| crystal | system | method | slab HOMO energy vs. vacuum before reaction [eV] | energy of the slab's lowest unoccupied state relative to the vacuum level before reaction [eV] | top of the slab's occupied states referenced to vacuum after the step once any gaseous product has left [eV] | energy of the slab's lowest unoccupied state relative to the vacuum level after reaction and removal of any gas-phase product [eV] |
|---|---|---|---|---|---|---|
| OH-terminated α-cristobalite SiO₂(101) with 4.9 OH nm⁻² as single silanols | reaction O-SiH2(NEt2)* + OH → O-SiH2(NEtCHMe)* + H2O (hydrogen abstraction by a radical; following O-H* + SiH2(NEt2)2 → O-SiH2(NEt2)* + HNEt2; the grafted Si is bonded to one O of the surface), periodic cell with a 1.63 nm² cross section | r²SCAN+rVV10 | -6.24 | -1.05 | -3.82 | -1.44 |